{"compound": "holmium digallide (HoGa₂)", "space_group": "No. 74", "method": "a learned potential, quasi-harmonic to first order, on a structure that the potential relaxed and DFT didn't", "axial thermal expansivity (1/c)(dc/dT) at 300 K from an ML potential [ppm/K]": 12.9}
{"compound": "CsCaI3", "space_group": "P63/mmc", "method": "G0W0 with spin-orbit coupling", "calculated band gap [eV]": 5.81}
{"compound": "In₅Cr₃O₁₂", "space_group": "No. 199", "method": "HSE06", "calculated band gap [eV]": 2.88}
{"compound": "KCaIrH₆", "space_group": "No. 216", "method": "r²SCAN", "magnetic moment [μB per atom]": 0.00}
{"compound": "CaIr₂Ge₂", "space_group": "No. 139", "method": "PBEsol", "line resistivity at 8 nm linewidth and 300 K (square cross-section) [micro-ohm cm]": 25.1}
{"compound": "SrIn₃Sn", "space_group": "No. 107", "method": "PBEsol", "magnetic moment [μB per atom]": 0.00}
{"compound": "Ba₃Br₅F", "space_group": "No. 38", "method": "r²SCAN+rVV10", "remark": "without LO-TO splitting", "highest Γ-point phonon frequency [cm^-1]": 203}
{"compound": "CsKTeS₂", "space_group": "No. 36", "method": "r²SCAN+rVV10", "heat of formation [eV atom⁻¹]": -0.98}